DFT results

Formula	Space group	System	Theory	Remark	Result
glassy InGaZnO4	-	O atom (bonded to 2 In and 1 Ga at 1.87 to 2.20 Å), undefected host, quenched structure no. 8	r²SCAN with semicore states	such values missed their lab check; a learned potential made the glass	quadrupole coupling C_Q of ¹⁷O 4.05 MHz
monoclinic (P21/c) HfO2 with Ce on 6.25% of the cation sites, with the dopants filling adjacent cation planes in turn, normal to the polar phase's c axis	-	stress-free, Hf30Ce2O64 cell	GGA-PBEsol	-	mean static permittivity (at fixed strain) 19.1; lowest principal static permittivity (at fixed strain) 15.9; middle principal static permittivity (at fixed strain) 19.8; highest principal static permittivity (at fixed strain) 21.8
V_O near the a-HfO2/a-In2O3 interface	-	0.6 Å into the amorphous In2O3 from interface 1, total charge 0, reaction: the O vacancy + H2 → 2 H on its cations	RPBE	one path at one site in one model; not checked against measurements	forward barrier 1.21 eV; reverse barrier 0.73 eV; reaction energy (final less initial state) 0.47 eV
a-SiO2 with OH coverage of 4.1 nm⁻²	-	C atom (in a molecule with no bond to the surface; bonded to H and 2 C; one of 5 alike) of intact adsorbed aniline, surface coverage 0.69 nm⁻²	r²SCAN ΔSCF on r²SCAN+rVV10 geometries	its lab check passed, but had no case like this; one small patch, and a learned potential made the glass; the surface is metastable, as it has a lower form	core-level C 1s binding energy (from the vacuum level of the adsorbate-free surface, calibrated to one measured line) 289.98 eV
Ba-alloyed SrTiO3 perovskite with 1 Ba on the Sr sublattice per 4 formula units	-	(001) epilayer, in-plane strain ε_∥ = +2%, space group Pm, pseudocubic a ≤ b	GGA-PBEsol	the same calculation in r2SCAN+rVV10 missed its lab check; functionals give different space groups; for one orientation of the dopants; the cell is polar, so this may be a frozen ferroelectric's response; r2SCAN+rVV10 missed a lab check of how strain shifts anatase's soft mode; omits the quantum motion that keeps real SrTiO3 non-polar	soft-mode frequency along a 109 cm-1; soft-mode frequency along b 71 cm-1; soft-mode frequency along c 123 cm-1; soft-mode share of the ionic permittivity along a 0.15; soft-mode share of the ionic permittivity along b 0.12; soft-mode share of the ionic permittivity along c 0.25
vacancy-compensated Gd-doped Hf0.5Zr0.5O2 (monoclinic, P21/c) with 6.25% Gd on cation sites and 1.56% vacancies on O sites	-	ε_xx = ε_yy = -1% referred to the polar phase's (001) plane, this phase's own lowest-energy orientation, one SQS realization, Hf15Zr15Gd2O63	r²SCAN+rVV10	-	mean Born effective charge of Gd 3.96 e; mean Born effective charge of Hf 5.15 e; mean Born effective charge of Zr 5.23 e; mean Born effective charge of O -2.60 e
zinc-blende AlAs	F-43m	interstitial Cu, in the growth that favours it most, with chemical potentials relative to the elements of 0 eV for Cu	r²SCAN with HSE06 band edges	a lower state may be missing; not checked against measurements	formation energy with Fermi level at valence band top (charge +1) 0.28 eV; formation energy with Fermi level at valence band top (charge 0) 2.31 eV; formation energy with Fermi level at valence band top (charge -1) 4.36 eV; formation energy with Fermi level in mid gap 1.32 eV
a free-standing (111) film of 5 cation layers cut from monoclinic (P21/c) ZrO2	-	with 4 × (O added as a peroxide) on each face per 49 Å² cell	r²SCAN+rVV10	not checked against measurements; rough	energy of a triplet state above the singlet 3.5 eV
PO on the Co/Si-terminated (100) surface of CoSi	-	-	rev-vdW-DF2	this method missed its lab check	formation energy (against H2O(g), PH3(g) and H2(g)) -1.22 eV
free pair of neutral carbon and xenon atoms	-	lowest-energy state found, with respect to the isolated atoms	scalar-relativistic PBE0	not checked against measurements	interaction energy (0.45 Å apart) 942.7 eV; interaction energy (0.5 Å apart) 706.6 eV; interaction energy (0.6 Å apart) 409.5 eV; interaction energy (0.7 Å apart) 250.0 eV; interaction energy (0.8 Å apart) 161.7 eV; interaction energy (0.9 Å apart) 107.9 eV
amorphous Al2O3 with 7.2 OH per nm²	-	MoO2Cl2 adsorbed on a full inhibitor layer of butylamine (bound by BuNH2 + OH* → C4H10N* + H2O; 3.6 per nm²), 1.11 nm² cell, gas at 10 Pa	transition-state theory on ωB97M-V//r²SCAN+rVV10	not checked against measurements; one patch of a glass that a learned potential made; the slab has a lower form; with estimated vibrations	log10 of the equilibrium fractional coverage by the intact molecule, ignoring reactions (400 °C) -6.0
Me-amd ligand loss from RuO(Me-amd)* to give RuO* and Me-amd* on the (10-15) surface of ruthenium	-	Me-amd: N,N'-dimethylacetamidinate	r²SCAN+rVV10//rev-vdW-DF2	the same calculation in rev-vdW-DF2 missed its lab check; the barrier may be too low, as DFT didn't follow the whole path	activation barrier from the adsorbed reactant 0.82 eV
gas-phase bond fission of ReO3H yielding ReO3 + H	-	-	ωB97M-V//ωB97X-D3(BJ)	not checked against measurements	bond dissociation energy at 0 K 3.44 eV
O-site F in amorphous In-Ga mixed oxide ([In]:[Ga] = 2:1)	-	fluoride-type F with bonds of 1.92 Å to Ga and of 2.29 and 2.33 Å to In, defect in the +1 state	r²SCAN	a learned potential made the glass	highest harmonic wavenumber of the defect's atoms, with the host held 406 cm-1; Bader charge of that F -0.80 e
free pair of neutral oxygen and fluorine atoms	-	lowest-lying electronic state obtained	scalar-relativistic r²SCAN	-	energy of the next electron configuration found above the lowest (0.4 Å apart) 0.81 eV; energy of the next electron configuration found above the lowest (0.45 Å apart) 0.64 eV; energy of the next electron configuration found above the lowest (0.6 Å apart) 0.81 eV
K2SrIn7	Cmcm	axes a < b < c	r²SCAN	-	lattice constant a 5.058 Å; lattice constant b 12.031 Å; lattice constant c 19.856 Å
an isolated pair of neutral Li and Zn atoms	-	lowest electronic state found, head-on collision, by centre-of-mass energy	scalar-relativistic Hartree-Fock	not checked against measurements	distance of closest approach (at 1 eV) 2.095 Å; distance of closest approach (at 3 eV) 1.673 Å; distance of closest approach (at 10 eV) 1.214 Å; distance of closest approach (at 30 eV) 0.896 Å; distance of closest approach (at 100 eV) 0.638 Å; distance of closest approach (at 300 eV) 0.4321 Å
nickel monosilicide (NiSi)	Pnma, orthorhombic	Ni–Si vacancy pair	GGA-PBEsol	the same calculation in r2SCAN missed its lab check on diffusion in compounds	effective formation energy (stoichiometric crystal at 300 °C) 2.58 eV
an isolated pair of neutral Ca and Cu atoms	-	lowest electronic state found, classical scattering by the repulsive part of the potential, by centre-of-mass energy	scalar-relativistic LDA	not checked against measurements	momentum-transfer cross section (at 100 eV) 3.16 Å²; momentum-transfer cross section (at 300 eV) 1.89 Å²; momentum-transfer cross section (at 1000 eV) 1.01 Å²; momentum-transfer cross section (at 3000 eV) 0.505 Å²
Ta(NH)I(ads) → TaNI(ads) + H(ads) on ε-TaN(10-11) (N termination)	-	-	harmonic transition-state theory on optB88-vdW//rev-vdW-DF2	the same calculation in rev-vdW-DF2 missed its lab check on barriers	log10 of the forward rate constant in s⁻¹ (200 °C) 4.9; log10 of the forward rate constant in s⁻¹ (300 °C) 6.3; log10 of the forward rate constant in s⁻¹ (400 °C) 7.3; log10 of the backward rate constant in s⁻¹ (300 °C, per site at unit coverages) 0.0
surface reaction Ir(CH3NC(CH3)NCH2)_ads → Ir_ads + CH3NC(CH3)NCH2_ads on Ir(111)	-	-	rev-vdW-DF2	-	Ir-N distance in the transition state (breaking bond) 2.30 Å; magnitude of the transition state's imaginary frequency (rigid slab) 45 cm-1; net Bader charge on the adsorbate in the transition state -0.31 e; zero-point correction to the forward barrier -0.01 eV
single copper adatom on a bare InP(110) surface	-	-	HSE06+D3(BJ)//r²SCAN+rVV10	the same calculation in r2SCAN+rVV10 missed its lab check on metal adatoms	adsorption energy from the free atom (negative if bound) -2.173 eV
Al-terminated θ-CuAl2(110) under a thin melt-quenched Si3N4 layer	-	layer of 47 atoms per nm², mean of 2 samples, cut with its top layer 1.35 Å above the next (Al) layer, termination variant 1, 163 Å² surface cell	PBEsol + Boltzmann transport	the same calculation in r2SCAN missed its lab check on pure metals; a learned potential made the layer	diffuseness 1 - p of electron scattering (share of drift momentum lost, 0 if specular) 0.753; added resistivity times thickness per surface of a thick film (averaged over current directions) 9.41 μΩ cm nm; added resistivity times thickness per surface of a thick film (current along [001]) 8.75 μΩ cm nm; added resistivity times thickness per surface of a thick film (current along [1-10]) 10.07 μΩ cm nm
[NbO(O2)(OH)3(H2O)]²⁻ dissolved in water	-	distorted pentagonal bipyramidal, singlet, ligand bound by 2 O; ligand, in any protonation state: peroxide	ωB97M-V/SMD//B3LYP-D4 with no outer waters	-	intrinsic atomic orbital charge on Nb 1.71 e; intrinsic atomic orbital charge on the O2 ligand -1.12 e; mean intrinsic atomic orbital charge per hydroxide ligand -0.60 e; intrinsic atomic orbital charge on the oxo ligand -0.85 e; intrinsic atomic orbital charge on the water ligand 0.07 e; intrinsic atomic orbital charge on the most positive H 0.417 e